Simulation summary

O interstitial near the amorphous HfO₂/amorphous Al₂O₃ interface, in amorphous HfO₂, 3.1 Å away from interface 1, relaxed coordination 2 × Hf + 1 × O in charge state +2 and 3 × Hf in charge state -2; HSE06 hybrid DFT (remark: one site in one model; the glass itself may hold the carrier; includes a wider rearrangement of the stack; the defect moves or rebonds away from this site; not converged with the cell's size; this method missed its lab check; includes rebonding); mass-weighted structural difference between the equilibrium geometries in charge states +2 and 0: 29.2 amu^½ Å
(100)-oriented Si₀.₅Ge₀.₅ (2×1 surface reconstruction, termination of 1 Cl/dimer atom), one impact of a neutral 35 eV Ar atom, incidence 0° from the normal, target 0.1 Å from the outermost atom, Cl, straight path 0.10 Å from Cl elevated 2.0 Å above the top and 0.75 Å from Ge at the top, T_slab = 0 K, depth counted down from the host's highest atom, negative above; r²SCAN molecular dynamics (remark: one trajectory, not a mean); kinetic energy of the projectile at t = 1 fs: 35.01 eV; kinetic energy of the projectile at t = 6 fs: 34.93 eV; kinetic energy of the projectile at t = 11 fs: 33.94 eV; kinetic energy of the projectile at t = 16.2 fs: 27.34 eV; kinetic energy of the projectile at t = 21.4 fs: 9.86 eV; kinetic energy of the projectile at t = 25.9 fs: 1.00 eV
cluster of 5 rhenium atoms on an octahedrally coordinated (1T) PtSe₂ monolayer, most stable 3D or vertical isomer; r²SCAN+rVV10; minimum Re–Re distance within the cluster: 2.21 Å; d_min(Se_surf): 2.43 Å; net atomic charge summed over the cluster, Bader method: 1.25 e; Hirshfeld-partitioned net spin moment on the supported cluster: 0.0 μ_B; adhesion energy of the cluster to the support, without cluster relaxation energy (positive = attractive): 6.76 eV
the aqueous conversion of [Sr(SO4)(OH)(H2O)5]⁻ (capped trigonal prismatic, singlet, ligand bound by 1 sulfuryl O) to [Sr(SO4)(OH)(H2O)4]⁻ (capped trigonal prismatic, singlet, ligand bound by 2 sulfuryl O), balanced by liquid water; ligand, in any protonation state: sulfate; LC-ωPBE-D3(BJ)/SMD//B3LYP-D4 with no outer waters (remark: not checked against measurements); standard Gibbs energy difference (products − reactants) at 25 °C: -4.2 kJ mol⁻¹
hydroxylated α-cristobalite SiO₂(101) (single silanols, 4.9 OH/nm²), band of the Si-O stretch of OH bonded to Si (mixed with the bend of OH bonded to Si; motion of the slab's own bonds; the 3rd highest in wavenumber of 3 such; one mode per cell) at the reacting site after the step O-HfBr3* + H → O-HfBr2* + HBr (earlier: HfBr4 binds at O-H and loses Br as HBr), slab model with a cell area of 1.6 nm²; r²SCAN+rVV10 (remark: such values missed their lab check in r2SCAN+rVV10; the product may have lower forms; less sure, as it couples to atoms that were held); wave number (harmonic): 885 cm⁻¹
shorted MIM structure with iridium-terminated IrAl(001) plates and a (001)-oriented P4mm KNbO₃ insulator, 16 cation planes thick, ending in NbO2 below and KO above, CsCl-type IrAl strained to fit the film, abrupt single-domain model, polarized toward the top interface, reached by spontaneous reversal from the opposite polarity, planes counted from the interface that the polarization points away from; r²SCAN+rVV10 (remark: not checked against measurements; the electrode is strained by up to 6.1%); out-of-plane polar displacement of cations relative to anions in cation layer 7: 0.14 Å; out-of-plane polar displacement of cations relative to anions in cation layer 8: 0.09 Å; out-of-plane polar displacement of cations relative to anions in cation layer 9: 0.14 Å; out-of-plane polar displacement of cations relative to anions in cation layer 10: 0.09 Å; out-of-plane polar displacement of cations relative to anions in cation layer 11: 0.14 Å; out-of-plane polar displacement of cations relative to anions in cation layer 12: 0.08 Å
o-hafnium dioxide (Pca2₁), Si_Hf-Al_Hf, lowest-energy structure taken separately for each charge; DD-r²SCAN (remark: not checked against measurements); lowest principal elastic dipole moment at charge -1 and EF = Ev (positive sign: defect expands the lattice): -14.1 eV; middle principal elastic dipole moment at charge -1, Fermi level at VBM (sign convention: positive expands the crystal): 4.7 eV; largest eigenvalue of the defect force-dipole tensor at charge -1, with the Fermi level at the valence band edge (positive when the defect expands the lattice): 13.3 eV
near-interface V_O–H defect in the m-HfO₂(001)/a-SiO₂ stack, 0.8 Å from interface 2, on the monoclinic HfO₂ side; r2SCAN meta-GGA (remark: one site in one model; the same calculation in HSE06 missed its lab check); Et − EV (+1/0, m-HfO₂): 4.12 eV
α-AlF3(01-12) at its sixfold site, reaction Al* + F* + Htfac(g) → Al(tfac)* + HF(g) (tfac = trifluoroacetylacetonate) at a top Al atom (originally bonded to 6 F), 1.92 nm² cell; RPBE//r²SCAN+rVV10 (remark: not checked against measurements); energy change on ligand uptake: 0.13 eV
In₂O₃ with an amorphous structure, In atom (bonded to 5 O; 2.98 Å from the defect) at interstitial H (charge -1; as a hydroxyl; nearest metals In at 2.6 Å, In at 2.7 Å, In at 2.8 Å, In at 2.8 Å and In at 2.9 Å); r2SCAN meta-GGA (remark: such values missed their lab check, which had only other elements; a learned potential made the glass; metals trap two of the electrons, and in HSE06 such forms are almost never as stable as charge +1; includes a lasting rearrangement of the glass); C_Q(¹¹⁵In): -145 MHz; ηQ: 0.25
IrCl₃ adsorbed on silicon-terminated IrSi(011) (lattice axes b < a < c) with a precoverage of 12.7 H per nm², periodic surface cell of 1.57 square nanometres; rev-vdW-DF2 (remark: this method missed its lab check on clean surfaces; it may split as it lands); adsorption energy, with more negative values meaning stronger binding: -4.10 eV
the reaction SiHCl3* → SiHCl2* + Cl* on Si-terminated TaSi2(10-12) precovered with 15.7 F per nm², 1.53 nm² cell; rev-vdW-DF2 (remark: this method missed its lab check on clean surfaces' barriers; the surface itself rearranges; the layer rearranges into a lower form than its reference; the layer has a lower arrangement that the search missed; counts from the reactant's rearranged layer; the top may be too high, as its layer is in a higher form than the reactant's; the search may have missed a lower arrangement of the layer; may include a further rebuilding of the surface; further bonds break past the saddle); Ea from the adsorbed reactant: 2.72 eV